DFT results

At the r²SCAN level, W on In's site next to interstitial F in InGaZnO4 [P2/m] (Ga and Zn ordered in rows, charge +2, on the In site with 6 O at 2.17 to 2.23 Å) shows a Bader charge of O (one atom 2.8 Å from the defect's centre) of -1.27 e, a Bader charge of O (one atom 2.9 Å from the defect's centre) of -1.28 e, a Bader charge of O (one atom 3.1 Å from the defect's centre) of -1.25 e, a Bader charge of O (mean over 2 atoms 3.4 Å from the defect's centre) of -1.29 e, a Bader charge of In (one atom 3.7 Å from the defect's centre) of 1.94 e and a Bader charge of O (mean over 3 atoms 3.8 Å from the defect's centre) of -1.26 e.

At the ωB97M-V/SMD//B3LYP-D4 level, HF-induced splitting of SiHF2-GeH3 (SiGe model cluster) at its Si–Ge bond under aqueous conditions (associative pathway, 3 additional explicit waters, etchant concentration 1 mol/L) (remark: this method missed its lab check; ωB97M-V's barriers for Ge and SiGe are far above those from measured etch rates) shows a gas-phase electronic part of the Gibbs energy barrier at 25 °C of 62.8 kJ/mol, a continuum solvation part of the Gibbs energy barrier at 25 °C of -44.1 kJ/mol, a zero-point part of the Gibbs energy barrier at 25 °C of 0.9 kJ/mol, a thermal enthalpy part of the Gibbs energy barrier at 25 °C of 3.1 kJ/mol and an entropic (-TΔS) part of the Gibbs energy barrier at 25 °C of 41.5 kJ/mol.